Simulation summary

AlF$_2$ adsorbed on the Mo(110) surface by rev-vdW-DF2 => shortest bond from adsorbate Al to surface Mo 2.62 Å, shortest bond from adsorbate F to surface Mo 2.25 Å, longest Al-F bond length within the adsorbate 1.76 Å